sodium chloride (110) with a zinc tin phosphide (110) overlayer, fit 2
functional: r²SCAN+rVV10 with HSE06 band edges
barrier height for holes going from ZnSnP2 to NaCl: 3.50 eV
barrier height for electrons going from NaCl to ZnSnP2: -1.47 eV

magnesium sulfide (100) with a CaZn2As2 (0001) overlayer
functional: r²SCAN+rVV10 with HSE06 band edges
barrier height for holes going from CaZn2As2 to MgS: 2.26 eV
barrier height for electrons going from MgS to CaZn2As2: -0.361 eV

ScNiSb (110) with a zinc telluride (110) overlayer
functional: r²SCAN+rVV10 with HSE06 band edges
barrier height for holes going from ZnTe to ScNiSb: -1.35 eV
barrier height for electrons going from ScNiSb to ZnTe: 0.319 eV

Ba2ZrO4 (001) with a Cu2HgSiSe4 (010) overlayer
functional: r²SCAN+rVV10 with HSE06 band edges
barrier height for holes going from Cu2HgSiSe4 to Ba2ZrO4: 1.13 eV
barrier height for electrons going from Ba2ZrO4 to Cu2HgSiSe4: -2.44 eV

cuprous oxide (111) with a molybdenum diselenide (0001) overlayer
functional: r²SCAN+rVV10 with HSE06 band edges
barrier height for holes going from MoSe2 to Cu2O: -0.0946 eV
barrier height for electrons going from Cu2O to MoSe2: -0.645 eV

copper gallium sulfide (101) with a neodymium oxyselenide (01-11) overlayer
functional: r²SCAN+rVV10 with HSE06 band edges
remark: 4f levels left out
barrier height for holes going from Nd2O2Se to CuGaS2: 0.181 eV
barrier height for electrons going from CuGaS2 to Nd2O2Se: 0.980 eV

Cmcm SnSe(010) on F-43m ZnTe(100)
functional: r²SCAN+rVV10 with HSE06 band edges
barrier height for holes going from SnSe to ZnTe: -0.0228 eV
barrier height for electrons going from ZnTe to SnSe: -1.57 eV

Fd-3m Si(100) on Cmcm InPO4(011)
functional: r²SCAN+rVV10 with HSE06 band edges
barrier height for holes going from Si to InPO4: 2.89 eV
barrier height for electrons going from InPO4 to Si: -0.520 eV

monoclinic bismuth vanadate (010) with a Ba2HfS4 (001) overlayer
functional: r²SCAN+rVV10 with HSE06 band edges
barrier height for holes going from Ba2HfS4 to BiVO4: 1.15 eV
barrier height for electrons going from BiVO4 to Ba2HfS4: -0.370 eV

Fdd2 Sr3P4(110) on F-43m InP(100)
functional: r²SCAN+rVV10 with HSE06 band edges
barrier height for holes going from Sr3P4 to InP: 0.0691 eV
barrier height for electrons going from InP to Sr3P4: 0.188 eV

hexagonal gallium nitride (11-20) with a silica (101) (P41212) overlayer, fit 2
functional: r²SCAN+rVV10 with HSE06 band edges
barrier height for holes going from SiO2 to GaN: -1.96 eV
barrier height for electrons going from GaN to SiO2: 2.40 eV
experiment: the interface of GaN with SiO2: valence band offset = 2 eV (GaN's edge is the higher, MBE film, in situ XPS/UPS), conduction band offset = 3.6 eV (SiO2's edge is the higher, plasma oxidation of Si, XPS)

Ba2HfS4 (001) with a scandium nitride (100) overlayer
functional: r²SCAN+rVV10 with HSE06 band edges
barrier height for holes going from ScN to Ba2HfS4: 1.31 eV
barrier height for electrons going from Ba2HfS4 to ScN: 0.614 eV

bismuth selenide (0001) with an indium monoselenide (0001) (P63/mmc) overlayer
functional: r²SCAN+rVV10 with HSE06 band edges
barrier height for holes going from InSe to Bi2Se3: 0.112 eV
barrier height for electrons going from Bi2Se3 to InSe: 1.01 eV

strontium titanate (100) with a magnesium fluoride (110) overlayer
functional: r²SCAN+rVV10 with HSE06 band edges
barrier height for holes going from MgF2 to SrTiO3: -3.35 eV
barrier height for electrons going from SrTiO3 to MgF2: 2.95 eV

P-31m BaSb2O6(11-20) on P-3m1 SrMg2N2(10-11)
functional: r²SCAN+rVV10 with HSE06 band edges
barrier height for holes going from BaSb2O6 to SrMg2N2: -2.90 eV
barrier height for electrons going from SrMg2N2 to BaSb2O6: -0.978 eV

indium arsenide (110) with an arsenic triselenide (010) overlayer
functional: r²SCAN+rVV10 with HSE06 band edges
barrier height for holes going from As2Se3 to InAs: -0.757 eV
barrier height for electrons going from InAs to As2Se3: 0.917 eV

copper gallium diselenide (101) with an Ag2BaGeS4 (100) overlayer
functional: r²SCAN+rVV10 with HSE06 band edges
barrier height for holes going from Ag2BaGeS4 to CuGaSe2: -0.159 eV
barrier height for electrons going from CuGaSe2 to Ag2BaGeS4: 0.104 eV

CaMg2Sb2 (0001) with a Si3Ge (110) [diamond structure (100)] overlayer
functional: r²SCAN+rVV10 with HSE06 band edges
barrier height for holes going from Si3Ge to CaMg2Sb2: -0.0424 eV
barrier height for electrons going from CaMg2Sb2 to Si3Ge: -0.392 eV

Ca3BiN (110) with a Ca3SnO (110) overlayer
functional: r²SCAN+rVV10 with HSE06 band edges
barrier height for holes going from Ca3SnO to Ca3BiN: 0.361 eV
barrier height for electrons going from Ca3BiN to Ca3SnO: -0.107 eV

lanthanum hafnate (110) with an ErNiSb (110) overlayer
functional: r²SCAN+rVV10 with HSE06 band edges
remark: 4f levels left out
barrier height for holes going from ErNiSb to La2Hf2O7: 4.40 eV
barrier height for electrons going from La2Hf2O7 to ErNiSb: -1.11 eV

P-3m1 AgScSe2(0001) on Fd-3m Ge(100), fit 2
functional: r²SCAN+rVV10 with HSE06 band edges
barrier height for holes going from AgScSe2 to Ge: -0.432 eV
barrier height for electrons going from Ge to AgScSe2: 0.248 eV

aluminum arsenide (110) with a calcium fluoride (110) overlayer
functional: r²SCAN+rVV10 with HSE06 band edges
barrier height for holes going from CaF2 to AlAs: -5.66 eV
barrier height for electrons going from AlAs to CaF2: 1.85 eV

Fm-3m BaS(100) on Imma Ca3GeO(100)
functional: r²SCAN+rVV10 with HSE06 band edges
barrier height for holes going from BaS to Ca3GeO: -3.47 eV
barrier height for electrons going from Ca3GeO to BaS: -1.02 eV

P-3m1 MgBe2N2(0001) on P42/nmc HfO2(001)
functional: r²SCAN+rVV10 with HSE06 band edges
barrier height for holes going from MgBe2N2 to HfO2: 3.05 eV
barrier height for electrons going from HfO2 to MgBe2N2: 2.17 eV